First-principles data

Al1 Ga1 N2 (space group #156) | PBEsol | D_calc: 4.743 g/cm^3 | mean nearest-neighbor separation: 1.911 Å | lattice parameter along the a axis: 3.147 Å | c-axis length: 10.18 Å | average distance from the Ga site to its 4 nearest neighbors: 1.938 Å